Formula & System & Method & Remark & Result \\
\hline
threefold-coordinated Si atom (O_3≡Si•) near the interface of SiO2 on Si(001) (model 3) & 3.6 Å into the amorphous SiO2 from interface 2, total charge 0, reaction: Si-H + HCl → Si-Cl + H2 & RPBE & one path at one site in one model; not checked against measurements & energy of the initial state with respect to a lone neutral passivated site and a free HCl molecule 0.47 eV; E(TS) w.r.t. isolated passivated site (q = 0) + gas-phase HCl 1.95 eV; EFS relative to isolated neutral passivated site + HCl(g) 0.09 eV; asymptotic reaction energy (separated reactants to separated products) -0.56 eV \\
silicon dangling bond with back bonds to two oxygen atoms and one silicon atom near the interface of SiO2 with Si0.75Ge0.25(110) strained to match the silicon lattice & 1.4 Å into the amorphous SiO2 from interface 1, total charge 0, reaction: Si-H + HCl → Si-Cl + H2 & HISS & one path at one site in one model; not checked against measurements & energy of the initial state with respect to a lone neutral passivated site and a free HCl molecule 0.44 eV; E(TS) w.r.t. isolated passivated site (q = 0) + gas-phase HCl 1.90 eV; asymptotic reaction energy (separated reactants to separated products) -0.28 eV \\
threefold-coordinated Si atom with one dangling bond and three N neighbours, near the interface between Si3N4 and the polar faces of Al0.25Ga0.75N & 1.0 Å into the amorphous Si3N4 from interface 2, the N face, (000-1), of Al0.25Ga0.75N against Si3N4, total charge 0, reaction: Si-H + HCl → Si-Cl + H2 & RPBE & one path at one site in one model; not checked against measurements & energy of the initial state with respect to a lone neutral passivated site and a free HCl molecule 2.50 eV; E(TS) w.r.t. isolated passivated site (q = 0) + gas-phase HCl 2.98 eV; EFS relative to isolated neutral passivated site + HCl(g) 2.33 eV; asymptotic reaction energy (separated reactants to separated products) 0.74 eV \\